Simulation summary

monoclinic Sb₄SeS₃I₄ (Pm, #6) was studied in PBE+D3(BJ), where its mean electron mass equals 0.33 m_e. Within PET-OMat-S (machine-learned potential), tetragonal TaNbN (P4/nmm, #129) is found to have a bulk modulus of 248 GPa. The (001) surface of CrB-type SrSi (Cmcm) (10.1 Å film) was studied in r2SCAN+rVV10 (remark: doubtful), where its density of states within about 0.2 eV of the Fermi level equals 0.287 states/eV per atom. The (010) facet of orthorhombic ordered W₀.₅Mo₀.₅ (Cmme, #67) (8.9 Å thin film) was studied in PBEsol, where its density of states within about 0.2 eV of the Fermi level equals 0.805 states/eV per atom. A two-dimensional crystal of tetradymite-type Sb₂SeTe₂ (1-layer-thick film) was studied in LDA, where its ionization energy equals 5.14 eV. Within r2SCAN, a nitrogen atom occupying an oxygen lattice site (NO) in rhombohedral Al₂O₃ (R3̄, #148) (on 1 of 24 sublattice sites) is found to have a net spin moment of the cell of 1 μB. The (112̄0) facet of trigonal Mg₃P₂ (P3̄m1, #164) (6.2 Å thin film) was studied in r2SCAN, where its electron affinity equals 3.65 eV. Within PET-OMat-S (machine-learned potential), orthorhombic In₂NAs (Pmc2₁, #26) is found to have a volume of 22.0 Å³/atom. Within LDA, AlB3P4 (P-43m) is found to have a highest zone-centre vibration of the computed cell of 707.6 cm⁻¹ and an energy of mixing from BP and AlP in the F-43m structure of 258.8 meV/atom. trigonal ordered Ga₀.₇₅Al₀.₂₅N (P3m1, #156) was studied in PET-OMat-S (machine-learned potential), where its energy of formation equals -0.75 eV/atom. P substituting for Se (site 3 of 3) in CuFe5Se6 (P-3m1) (16.7% P) was studied in PBEsol, where its density of states within about 0.4 eV of the Fermi level equals 0.870 states/eV per atom, its spin polarisation near the Fermi level equals -13.15 %, its net spin moment of the cell equals 2.677 μB and its largest spin moment on one atom equals 1.249 μB. monoclinic In₃GaAl₂N₆ (Cm, #8) was studied in MACE-MPA-0 (machine-learned potential), where its energy of formation equals -0.51 eV/atom.